DFT results

Task: estimate the r²SCAN result for a Ga atom (bonded to 4 O at 1.80 to 1.88 Å) (the higher in coupling of 2 such) in low-density amorphous structure of InGaZnO$_4$ at 4.75 grams per cubic centimetre (defect-free, quenched sample 4) (remark: such values missed their lab check; a learned potential made the glass).
Answer: ⁷¹Ga QCC (C_Q) -15.9 MHz and η (EFG) 0.72